formula	system	functional	remark	result
glassy SiO_x at x = 1.5 (Si44O66 structural model)	reaction Si-Si + HCl → Si-Cl + H-Si of one molecule with one Si-Si bond, at one 2.42 Å bond picked for a low product, with the attacked Si bonded to 2 O and 2 Si, and the leaving Si to 2 O and 2 Si at angles of 102°, 111° and 117° to the bond	PBE0-D3(BJ) on r²SCAN+rVV10 geometries	the glass is a bond-switching model; the highest of 3 saddles	calculated HOMO–LUMO gap of the transition-state cell at Γ 4.15 eV
low-density amorphous SiO2 network	reaction Si-O + H2 → Si-H + H-O of one molecule with one Si-O bond, at one 1.64 Å bond picked for a low product, with the attacked Si bonded to 4 O, and the leaving O to 2 Si at an angle of 134° to the bond	PBE0-D3(BJ) on r²SCAN+rVV10 geometries	the glass is a bond-switching model	calculated E_LUMO − E_HOMO at Γ for the starting cell without the molecule 8.32 eV; calculated cell bandgap at the Γ point with the molecule adjacent, prior to reaction 8.37 eV; calculated HOMO–LUMO gap of the transition-state cell at Γ 7.78 eV; calculated zone-centre energy gap of the cell at the product geometry 8.37 eV
amorphous-phase GeS2	reaction Ge-S + H2 → Ge-H + H-S of one molecule with one Ge-S bond, at one 2.14 Å bond picked for a low product, with the attacked Ge bonded to 3 S, and the leaving S to 2 Ge at an angle of 104° to the bond	PBE0-D3(BJ) on r²SCAN+rVV10 geometries	a learned potential made the glass; the attacked bond doesn't fully break	calculated HOMO–LUMO gap of the transition-state cell at Γ 2.75 eV; calculated zone-centre energy gap of the cell at the product geometry 3.24 eV
amorphous-phase InGaZnO4	reaction In-O + HF → In-F + H-O of one molecule with one In-O bond, at one 2.2 Å bond picked for a low transition state, with the attacked In bonded to 5 O, and the leaving O to 2 Zn and 2 In at angles of 103°, 104° and 105° to the bond	PBE0-D3(BJ) on r²SCAN+rVV10 geometries	a learned potential made the glass; the molecule falls apart with no barrier	calculated zone-centre energy gap of the cell at the product geometry 3.34 eV